Calculated properties

Task: estimate the DFT-PBEsol result for YPdAs2 in P4/nmm.
Answer: energy of formation -0.94 eV per atom

Task: estimate the r²SCAN+rVV10 result for a 2D form of 1T-PdSe<sub>2</sub> in P-3m1 (1-layer) (remark: doubtful: it includes the strain energy of another functional's geometry).
Answer: energy of formation -0.21 eV per atom

Task: estimate the optB88-vdW result for In5GaN4Sb2 in Cm (remark: doubtful: it includes the strain energy of another functional's geometry).
Answer: energy of formation 0.12 eV per atom

Task: estimate the PET-OMat-S (machine-learned potential) result for tetragonal Fe<sub>5</sub>CoRh<sub>2</sub> in I4/mmm.
Answer: energy of formation -0.02 eV per atom

Task: estimate the DFT (r2SCAN) result for trigonal Sc<sub>6</sub>Ag<sub>5</sub>AuAl<sub>6</sub> in P3.
Answer: energy of formation -0.47 eV per atom

Q: What does r²SCAN+D4 give for Cu4 F4 O1 S1 Se2 Sr4 in I4mm (remark: doubtful: it includes the strain energy of another functional's geometry)?
A: The energy of formation is -2.26 eV per atom.

Q: What does SG4 give for trigonal LaPt<sub>2</sub>PdSi<sub>2</sub> in P-3m1 (remark: doubtful: it includes the strain energy of another functional's geometry)?
A: The energy of formation is -1.02 eV per atom.

Task: estimate the PET-OMat-S+D3(BJ) (machine-learned potential) result for triclinic W<sub>3</sub>Se<sub>4</sub>STe in P1.
Answer: energy of formation -0.53 eV per atom